First-principles data

crystal, system, functional, remark, mean effective coordination number of Gd, mean bond length of Gd [Å], mean Bader charge of Gd [e], shortest distance from Gd to Gd [Å], shortest distance from Gd to O vacancy [Å], mean change in the bond vectors far from the dopants [Å]
freestanding (001)-oriented antipolar Pbca HfO2 thin film with a thickness of 6 cation layers, "indexed on a 10.0 × 5.2 × 5.0 Å cell, bare, doped with 2 Gd for Hf and 1 O vacancy per 52 Å² cell, dopants in the second cation layer", r2SCAN+rVV10, not checked against measurements; includes a move of the O vacancy to the surface, 6.8, 2.301, 2.09, 5.82, 3.99, 0.03